Calculated properties

crystal; case; functional; remark; isotropic C-13 hyperfine coupling of the atom with the most spin (charge state -2) [MHz]
Si vacancy near the interface of SiO2 on 4H-SiC(11-20); 6.8 Å inside the 4H-SiC as measured from interface 2, site with 4 bonds to C; HSE06; "one site in one model; this method missed its lab check"; 62.7